Computed values

α-AlLiO₂, at 12 GPa
functional: LDA (VWN)
hole conductivity effective mass (directional harmonic mean): 1.681 m0

TiZr₂HfO₈ (P2/m), -1% biaxial strain in the (001) plane
functional: r2SCAN
E_strain: 2.359 meV per atom
mean in-plane stress (negative in compression): -3.104 GPa